Computed values

gas-phase reaction e + ZnCl$_{2}$(C$_{2}$H$_{4}$) → ZnCl(C$_{2}$H$_{4}$) + Cl⁺ + 2e / ωB97M-V//ωB97X-D3(BJ) (remark: not checked against measurements) / reaction threshold energy from thermochemistry at 0 K 17.27 eV
gaseous Ta(SH)2, name: bis(sulfanyl)tantalum / binary-encounter-Bethe (BEB) theory on Hartree-Fock orbitals with an ωB97M-V threshold (remark: not checked against measurements; Hartree-Fock's electronic state may differ from DFT's; a ground state's spin is unsure) / peak total electron-impact ionisation cross-section 13.2 Å² / peak position of the electron-impact ionization cross section 60 eV
one Mo atom on free-standing graphene with a divacancy whose 4 rim atoms each carry one H / HSE06+rVV10 on r²SCAN+rVV10 geometries (remark: the same calculation in r2SCAN+rVV10 missed its lab check) / energy at the penetration transition state, referenced to the free atom 1.79 eV / energy relative to an adatom on the pristine sheet at the transition state for passing through 2.06 eV
GaN, Os-on-Ga substitution (Os$_{\mathrm{Ga}}$), spin magnetic moments of 1 and 0 μB in charge states +2 and +1, respectively / hybrid DFT (HSE06) (remark: such energies were too low in their lab check) / E$_{em}$ for electron capture at q = +2 (vertical, if radiative) 1.68 eV / E$_{opt}$ (vertical), electron photoionization to the conduction band from charge +1 2.70 eV / vertical transition energy for radiative hole capture, initial charge state +1 0.51 eV / vertical optical transition energy for hole ionization at q = +2 1.54 eV
dissociation of adsorbed Rh(C$_{2}$H$_{4}$) into adsorbed Rh and adsorbed C$_{2}$H$_{4}$ on the mixed Al/Rh-terminated RhAl(110) surface / rev-vdW-DF2 / Rh-C bond length in the transition state (breaking bond) 2.23 Å / absolute value of the transition-state imaginary frequency, frozen slab 88 1/cm / total net Bader charge of the adsorbed species in the TS geometry -0.99 e / ΔZPE‡ (forward) -0.05 eV
Si$_{0.5}$Ge$_{0.5}$(100)-(2×1) slab whose dimer atoms each carry one H, C atom (in C3H7O2; bonded to 3 H and C) of reacted EtCOOH (turned into C3H7O2 (with H from the slab, on Si)), adsorbate coverage of 0.82 per nm² / HSE06 ΔSCF on r²SCAN+rVV10 geometries (remark: one random arrangement of the alloy; other products may be lower) / C 1s BE (vs. E$_{vac}$ of the adsorbate-free surface, one-point calibration to experiment) 289.79 eV
InSb, W-on-In substitution (W$_{\mathrm{In}}$), under the most favourable growth conditions for the dopant, Δμ_W = 0 eV and Δμ_In = -0.41 eV relative to the elemental phases / r²SCAN+rVV10 with HSE06 band edges (remark: an unsure finite-size correction; not checked against measurements) / ΔE$_{f}$(q = +3) with the Fermi energy at the VBM 3.94 eV / ΔE$_{f}$(q = +1) with the Fermi energy at the VBM 2.98 eV / formation energy with the Fermi level at midgap 3.16 eV
gas-phase reaction NiF2 → NiF + F / a collision-limit estimate on PBE0-D3(BJ) with Lindemann falloff (remark: not checked against measurements) / log k upper limit (base 10, k in s⁻¹) at 300 °C and 100 Pa N$_{2}$ -32.6
MoSi$_{2}$ (space group I4/mmm), free-standing (101) nanofilm (thickness 0.59 nm), 6-atomic-layer slab, both surfaces Si-terminated, unrelaxed spacing of 0.99 Å to the subsurface Mo layer, ordered H adlayer (7.4 atoms/nm²) on the top surface, T = 300 K, transport along [010] / RPBE on rescaled r²SCAN geometries (remark: not checked against measurements) / width-normalized ballistic conductance 3.14 G₀/nm / ballistic electrical conductance divided by cross-section area 0.406 ×10¹⁵ S/m² / ballistic conductance per unit area normalised by its bulk value 3.64 / σ/σ$_{bulk}$ in the constant relaxation time approximation with τ = τ$_{bulk}$ 2.46 / ballistic conductance ratio G/G$_{clean}$ (same crystallographic direction) 0.634
single Ag atom on Se-deficient freestanding monolayer GaSe, one Se atom removed from the top surface / r²SCAN+rVV10 (remark: not checked against measurements; from below, a trap on the path costs more to leave) / crossing barrier from the upper face to the lower face, with the landed adatom as initial state 1.94 eV / through-layer migration barrier for an atom landing on the lower face, relative to its landing site 0.68 eV
one Li atom on substrate-free monolayer 1H-WS$_{2}$ with an isolated O_S point defect in the top S sublayer, adsorbed from above / r²SCAN+rVV10 (remark: the spin state depends on the k-mesh) / Hirshfeld moment on Li 0.00 μB / total magnetization 1 μB
reaction Ru(EtCp)(dmpd)(g) + 19 O2(g) → Ru(s) + 14 CO2(g) + 10 H2O(g), dmpd: 2,4-dimethylpentadienyl / optB88-vdW//rev-vdW-DF2 (remark: this method missed its lab check, putting depositions too far uphill) / reaction energy (electronic) -78.51 eV / ΔG at 200 °C with each gas at 1 bar -80.48 eV / ΔG at 300 °C with each gas at 1 bar -80.98 eV / ΔG at 400 °C with each gas at 1 bar -81.50 eV
In-Ga-Zn oxide (amorphous, 1:2:1 metal atomic ratio), 14 O atoms (those within 4 Å of the defect) at an O vacancy holding one H (charge -1; as H on metal; the missing O was bonded to 1 Ga and 3 Zn; nearest metals Zn at 1.7 Å, Zn at 1.8 Å, Zn at 2.3 Å, Ga at 2.8 Å and In at 3.5 Å) / DFT (r2SCAN) (remark: not checked against measurements; a learned potential made the glass; metals trap two of the electrons, and in HSE06 such forms are almost never as stable as charge +1; without the cell's charged background, about 0.2 eV higher per unit of positive charge) / average defect-induced change in the initial-state O 1s binding energy of the same atoms 0.04 eV
O-site Cl dopant in a-InGaZnO$_{4}$ (3 K/ps quench), averaged over sites, Fermi level at E$_{C}$, chemical potentials from ½Cl$_{2}$ and ½O$_{2}$ / hybrid DFT (HSE06) (remark: a learned potential made the glass; not checked against measurements) / E$_{form}$, charge state +1 1.85 eV
gas-phase reaction Ge(NEt2)4 → Ge(NHEt)(NEt2)3 + C2H4 / PBE0-D3(BJ) (remark: not checked against measurements) / ΔH_298K for the reaction 84.5 kJ/mol / molar reaction entropy Δ_rS_m at 298 K and 1 bar 181 J/(mol K)
elementary step *WBr5 + *BH2 → *WBr4 + *BH2Br on the W(110) surface / harmonic transition-state theory on RPBE//rev-vdW-DF2 (remark: only an estimate, as no saddle converged) / log10(k$_{f}$/s⁻¹) at 200 °C, per site at unit coverages 10.1 / log10(k$_{f}$/s⁻¹) at 300 °C, per site at unit coverages 10.7 / log10(k$_{f}$/s⁻¹) at 400 °C, per site at unit coverages 11.1 / log10 k$_{b}$ (s⁻¹ per site, unit coverages) at 300 °C 10.1